Computed values

Formula & Space group & System & Functional & Remark & Result & observed \\
\hline
Na2PtS2 & Immm & (010) surface, 16.5 Å film & r2SCAN+D3(BJ)-ATM & - & conduction band minimum below the vacuum level 4.76 eV & - \\
tetragonal Sn$_{4}$Ir$_{3}$RhCa$_{2}$ & P$\bar{4}$m2, no. 115 & - & HSE06 hybrid DFT & - & N(E) within ~0.4 eV of E$_{F}$ 0.390 states/eV per atom & - \\
TaTiSi & - & thin film exposing the (100) face, ~11 Å thick, indexed on the ordered crystal's axes, outermost Ti replaced by Hf & r2SCAN meta-GGA & - & N(E) within ~0.2 eV of E$_{F}$ 0.738 states/eV per atom & - \\
CoB2SnO6 & R-3 & P substituting for O, 1 in 18 & mBEEF & - & total spin magnetic moment of the cell 10 Bohr magnetons; highest spin moment of any atom 2.719 Bohr magnetons & - \\
monoclinic W$_{2}$S$_{3}$Se & Pc, no. 7 & two-dimensional (2D) nanosheet, number of layers: 1 & PET-OMat-S+D3(BJ) (machine-learned potential) & - & energy of cleavage 0.52 J/m^2 & - \\
monoclinic GaNi$_{8}$Pt$_{2}$(100) surface & C2/m, no. 12 & 12.3 Å thick layer & GGA-PBEsol & - & calculated band gap 0.00 eV & - \\
Ta3Si2 & P4/mbm & neutral Ta-on-Si antisite, 30-atom cell, Si-rich & GGA-PBEsol & - & formation energy 4.70 eV & - \\
cubic double perovskite strontium aluminum tantalate & - & indium on the aluminum site ($\mathrm{In_{Al}}$), site fraction 1/4 & r2SCAN meta-GGA & - & length of lattice vector a 7.889 angstrom; average bond length at the dopant site (6 nearest neighbors) 2.076 angstrom; relative change in mean atomic volume 3.688 % & - \\
monoclinic CoMn$_{2}$S$_{3}$O$_{3}$ & Cm, no. 8 & - & r2SCAN+rVV10 & doubtful & N(E) within ~0.4 eV of E$_{F}$ 0.393 states/eV per atom; spin polarisation of the electronic states near the Fermi level 68.91 % & - \\
orthorhombic Ni$_{4}$Pt$_{2}$FeMn & Pmm2, no. 25 & palladium on the platinum site ($\mathrm{Pd_{Pt}}$) (next to 4 Mn, 6 Ni and 2 Pt), site fraction 1/8 & r2SCAN meta-GGA & - & length of lattice vector a 3.650 angstrom; b 3.709 angstrom; c lattice constant 7.312 angstrom; average bond length at the dopant site (12 nearest neighbors) 2.651 angstrom; relative change in mean atomic volume -0.118 % & - \\
Hf3ZrCo4 & R-3m & neutral Hf vacancy (site 2 of 2), 32-atom cell & r2SCAN meta-GGA & - & N(E) within ~0.4 eV of E$_{F}$ 0.423 states/eV per atom; spin polarisation of the electronic states near the Fermi level 58.37 %; total spin magnetic moment of the cell 13 Bohr magnetons; highest spin moment of any atom 1.419 Bohr magnetons & - \\
rhombohedral YLaSeS & R3m, no. 160 & - & r2SCAN+SOC & - & N(E) within ~0.4 eV of E$_{F}$ 0.438 states/eV per atom & - \\
rutile stannic oxide & P4$_{2}$/mnm, no. 136 & sodium on the tin site ($\mathrm{Na_{Sn}}$), with 25% sodium & HSE06 hybrid DFT & doubtful & calculated largest eigenvalue gap in the neighborhood of the Fermi level 1.080 eV & undoped SnO2 (tetragonal, P42/mnm): band gap 3.6 eV \\
monoclinic Sn$_{3}$Si$_{4}$ & C2/m, no. 12 & neutral silicon vacancy defect ($\mathrm{Vac_{Si}}$) (site 2 of 4), 42-atom simulation cell, Sn-rich chemical potentials & MS-PBEl & doubtful: it includes the strain energy of another functional's geometry & formation energy 2.12 eV & - \\
trigonal Hf$_{2}$TiS$_{6}$ & P$\bar{3}$1m, no. 162 & two-dimensional (2D) nanosheet, number of layers: 1 & r2SCAN meta-GGA & - & calculated lowest direct bandgap 1.424 eV & - \\
triclinic Ga$_{11}$PdCa & P$\bar{1}$, no. 2 & neutral gallium vacancy defect ($\mathrm{Vac_{Ga}}$) (10-fold site), 26 atoms per supercell & rev-vdW-DF2 & - & N(E) within ~0.4 eV of E$_{F}$ 0.355 states/eV per atom & - \\
trigonal BiSnSe & P3m1, no. 156 & - & r2SCAN+rVV10 & - & length of lattice vector a 4.313 angstrom; c lattice constant 11.23 angstrom & - \\
cubic InNiRuZr(110) surface & F$\bar{4}$3m, no. 216 & 4.5 Å thick layer & MACE-MPA-0 (machine-learned potential) & - & γ$_{surf}$ 1.33 J/m^2 & - \\
rhombohedral Zn$_{2}$Cu$_{7}$Ca$_{3}$ & R$\bar{3}$m, no. 166 & - & N12 & - & calculated band gap 0.00 eV & - \\
hexagonal SnAl$_{5}$Ba$_{5}$ & P$\bar{6}$m2, no. 187 & mercury on the aluminum site ($\mathrm{Hg_{Al}}$) (4-fold site), site fraction 1/20 & GGA-PBEsol & - & substitution energy -0.25 eV & - \\
Cu8Sb & - & (110) film, about 11 Å thick, with Mn for the outermost Cu & HSE06 hybrid DFT & - & calculated band gap 0.00 eV & - \\
tetragonal Ti$_{3}$Zr$_{5}$Ni$_{8}$ & I4/mmm, no. 139 & - & EAM (force field) & - & Debye temperature from elastic wave velocities 350.7 K & - \\
monoclinic Cu$_{2}$Co(001) surface & P2/m, no. 10 & 6.2 Å thick layer & GGA-PBEsol & - & γ$_{surf}$ 2.14 J/m^2 & - \\
orthorhombic MoV & Pmmn, no. 59 & - & r2SCAN+SOC & - & calculated band gap 0.00 eV & - \\
orthorhombic Zr$_{3}$CP(100) surface & Cmcm, no. 63 & 5.2 Å thick layer & vdW-DF3-opt2 & - & calculated band gap 0.00 eV & - \\
tetragonal aluminium nitride (AlN) & P4$_{2}$/mnm, no. 136 & (110) surface, 13.1 Å thick layer & GGA-PBEsol & - & γ$_{surf}$ 2.47 J/m^2 & - \\
rhombohedral NiRhSi$_{4}$(11$\bar{2}$0) surface & R$\bar{3}$m, no. 166 & 7.8 Å thick layer & GGA-PBEsol & - & workfunction 5.00 eV & - \\
Ba2SnIn & Cm & - & r2SCAN meta-GGA & - & length of lattice vector a 8.354 angstrom; b 4.823 angstrom; c lattice constant 9.780 angstrom; density 4.473 g cm⁻³; avg. NN distance r$_{NN}$ 3.197 angstrom; mean bond length at the In site for 3-fold coordination 2.949 angstrom & - \\
monoclinic Al$_{2}$In$_{3}$As$_{5}$ & C2/m, no. 12 & neutral aluminum vacancy defect ($\mathrm{Vac_{Al}}$), 30 atoms per supercell & GGA-PBEsol & - & N(E) within ~0.4 eV of E$_{F}$ 0.502 states/eV per atom & - \\
cubic ZnCoY$_{2}$ & Fm$\bar{3}$m, no. 225 & - & GGA-PBEsol & - & elastic stiffness c44 34.35 GPa; isotropic Poisson ratio (VRH) 0.318; longitudinal wave speed c$_{L}$ in a polycrystal 4.515 km/s; transverse elastic wave velocity in the polycrystal 2.331 km/s; Debye temperature from elastic wave velocities 288.1 K & - \\
ullmannite-type BiIrSe(001) surface & - & 6.3 Å thick layer & HSE12s+SOC & - & calculated band gap 0.58 eV & - \\
monoclinic Sn$_{2}$ZnSr & P2$_{1}$/m, no. 11 & gallium on the zinc site ($\mathrm{Ga_{Zn}}$), with 12.5% gallium & DFT-LDA & - & N(E) within ~0.4 eV of E$_{F}$ 0.273 states/eV per atom & - \\